Calculated properties

LiCuGa2Se4 (I-42m, no. 121)
functional: PET-OMat-S (machine-learned potential)
C44: 29.92 GPa
ν_H: 0.292
longitudinal sound velocity v_l (polycrystalline): 4.102 km s⁻¹
aggregate shear-wave velocity V_S: 2.224 km s⁻¹
elastic Debye temperature θ_D: 259.6 K

ZrTi5N6 (P-3m1, no. 164)
functional: PET-OMAD-S (machine-learned potential)
volume per atom: 9.7 A^3/atom